DFT results

Cs1 I4 Mg1 Rb1 (Cmmm, No. 65) / r2SCAN+rVV10 (remark: doubtful: it includes the strain energy of another functional's geometry) / total energy with respect to the I4mm-ordered phase -0.166 meV atom⁻¹